DFT-r2SCAN run on InBi₂SbS₂Te₄, neutral bismuth antisite on the tellurium site (BiTe) (site 4 of 4) in a sheet, supercell of 20 atoms (remark: doubtful) finished: electron affinity = 5.02 eV
PET-OMat-S (machine-learned potential) run on RbKSeBr₆ (I4̄m2, tetragonal) finished: energy of mixing from K2SeBr6 and Rb2SeBr6 in the Fm-3m structure = 0.616 meV/atom
DFT-r2SCAN run on AgCuCs₆O₂ (P6̄m2, hexagonal) finished: energy of mixing from Cs3AgO and Cs3CuO in the P63/mmc structure = 0.211 meV/atom
DFT-PBEsol run on ordered MgSn₀.₅Ge₀.₅O₃ (R3, rhombohedral) finished: calculated band gap = 2.30 eV